Simulation summary

r2SCAN+rVV10 run on (H3O)CdI2Cl (P-3m1, no. 164) finished: theoretical density = 4.06 g/cc, cohesive energy per atom = 2.77 eV atom⁻¹